Calculated properties

[GGA-PBEsol] α-cristobalite SiO2(101) surface with 4.9 single silanol groups per nm², band of the Mo-N stretch of N bonded to two C and Mo (one mode per cell) at the reacting site after the step O-H* + Mo(NtBu)2(NMe2)2 → O-Mo(NtBu)2(NMe2)* + HNMe2, 1.6 nm² supercell (remark: not checked against measurements; the product may have lower forms; rough, from few k-points): absolute IR intensity A per cell (E ∥ surface, both directions summed) = 26 km/mol